DFT results

compound, symmetry, theory, remark, enthalpy of mixing ΔH_mix from the P4/mmm end members HfTi₂InC and HfV₂InC [meV/atom]
Hf₂Ti₃VIn₂C₂, "Fmmm, #69", hybrid DFT (HSE06), doubtful: the cell and its end members may not have kept one structure, -5.341